First-principles data

EtOH adsorbed on bare β-Mo2N(001), molecularly adsorbed at 0.69 per nm² by r2SCAN+rVV10 (remark: the surface is metastable, as it has a lower form) -> deformation energy of the surface 0.07 eV, deformation energy of the adsorbate 0.04 eV, interaction energy of the deformed adsorbate and surface -1.24 eV, nonlocal dispersion term of the adsorption energy -0.32 eV
(2,4-dimethylpentadienyl)(ethylcyclopentadienyl)ruthenium adsorbed on α-cristobalite SiO2(101) with 4.9 single silanols per nm², molecularly adsorbed at 0.61 per nm² by r2SCAN+rVV10 -> deformation energy of the surface 0.19 eV, deformation energy of the adsorbate 0.06 eV, interaction energy of the deformed adsorbate and surface -1.30 eV, nonlocal dispersion term of the adsorption energy -0.52 eV
O₃ adsorbed on hydroxylated wurtzite ZnO(10-10), with 3.0 terminal OH, 3.0 bridging OH and 3.0 H₂O per nm², molecularly adsorbed at 0.75 per nm² by r2SCAN+rVV10 (remark: the gap nearly closes, so it's sensitive to the cell and method) -> deformation energy of the surface 0.06 eV, deformation energy of the adsorbate 0.01 eV, interaction energy of the deformed adsorbate and surface -0.53 eV, nonlocal dispersion term of the adsorption energy -0.21 eV, zero-point energy change on adsorption 0.03 eV, highest harmonic wavenumber of the adsorbate 1160 cm-1
SiMe3(OMe) adsorbed on bare θ-TaN(0001), ending in Ta, molecularly adsorbed at 1.12 per nm² by r2SCAN+rVV10 (remark: the surface is metastable, as it has a lower form; at best metastable, as a reacted form is lower in r2SCAN+rVV10) -> deformation energy of the surface 0.19 eV, deformation energy of the adsorbate 1.35 eV, interaction energy of the deformed adsorbate and surface -2.63 eV, nonlocal dispersion term of the adsorption energy -0.68 eV
SiMe3Cl adsorbed on hydroxylated monoclinic HfO2(001), with 7.6 bridging OH per nm², coverage 0.95 per nm², intact by r2SCAN+rVV10 (remark: at best metastable, as a reacted form is lower in r2SCAN+rVV10) -> deformation energy of the surface 0.08 eV, deformation energy of the adsorbate 0.03 eV, interaction energy of the deformed adsorbate and surface -0.77 eV, nonlocal dispersion term of the adsorption energy -0.36 eV
benzotriazole adsorbed on Ru(0001), with a full layer of H in fcc hollows, molecularly adsorbed at 0.99 per nm² by r2SCAN+rVV10 -> deformation energy of the surface 0.00 eV, deformation energy of the adsorbate 0.00 eV, interaction energy of the deformed adsorbate and surface -0.76 eV, nonlocal dispersion term of the adsorption energy -0.55 eV
CF4 adsorbed on TiN(111), with a full layer of O in the places of the next N, and H on one O in three, coverage 1.08 per nm², intact by r2SCAN+rVV10 (remark: an idealized termination) -> deformation energy of the surface 0.00 eV, deformation energy of the adsorbate 0.00 eV, interaction energy of the deformed adsorbate and surface -0.29 eV, nonlocal dispersion term of the adsorption energy -0.18 eV, zero-point energy change on adsorption 0.01 eV, highest harmonic wavenumber of the adsorbate 1229 cm-1
adsorbed O₃ on clean NiAl(110), molecularly adsorbed at 1.08 per nm² by r2SCAN+rVV10 (remark: a lower site may have been missed; at best metastable, as a reacted form is lower in r2SCAN+rVV10) -> deformation energy of the surface 0.32 eV, deformation energy of the adsorbate 1.67 eV, interaction energy of the deformed adsorbate and surface -6.23 eV, nonlocal dispersion term of the adsorption energy -0.22 eV, zero-point energy change on adsorption 0.02 eV, highest harmonic wavenumber of the adsorbate 758 cm-1
SiHMe3 adsorbed on a free sheet of graphene, molecularly adsorbed at 0.77 per nm² by r2SCAN+rVV10 -> deformation energy of the surface 0.00 eV, deformation energy of the adsorbate 0.00 eV, interaction energy of the deformed adsorbate and surface -0.32 eV, nonlocal dispersion term of the adsorption energy -0.23 eV
SiMe3(NMe2) adsorbed on a free monolayer of h-BN, coverage 0.74 per nm², intact by r2SCAN+rVV10 -> deformation energy of the surface 0.00 eV, deformation energy of the adsorbate 0.01 eV, interaction energy of the deformed adsorbate and surface -0.51 eV, nonlocal dispersion term of the adsorption energy -0.34 eV
atomic F adsorbed on Si(100)-(2×1), with one F on each dimer atom, coverage of 0.85 nm⁻² by r2SCAN+rVV10 (remark: a bond of the surface opens) -> deformation energy of the surface 2.46 eV, interaction energy of the deformed adsorbate and surface -6.53 eV, nonlocal dispersion term of the adsorption energy -0.09 eV, zero-point energy change on adsorption 0.06 eV, highest harmonic wavenumber of the adsorbate 886 cm-1
AlEt3 adsorbed on bare C54-TiSi2(001), coverage 0.64 per nm², intact by r2SCAN+rVV10 (remark: the thin slab distorts; the surface is metastable, as it has a lower form) -> deformation energy of the surface 0.23 eV, deformation energy of the adsorbate 1.09 eV, interaction energy of the deformed adsorbate and surface -3.57 eV, nonlocal dispersion term of the adsorption energy -0.66 eV